- Zr2NbTiSi4 (space group Pm): hybrid DFT (HSE06) density of states N(E) averaged over approximately EF ± 0.2 eV 0.376 states/eV per atom
- ZnInGa (space group P4/nmm): r2SCAN-L density of states N(E) averaged over approximately EF ± 0.2 eV 0.401 states/eV per atom
- Ba2NiAgAs2 (space group P-6m2): hybrid DFT (HSE06) density of states N(E) averaged over approximately EF ± 0.2 eV 0.242 states/eV per atom
- CaLaNiCu (space group Amm2): HSEsol density of states N(E) averaged over approximately EF ± 0.2 eV 0.578 states/eV per atom, mean carrier speed at the Fermi energy 4.103 10⁵ m/s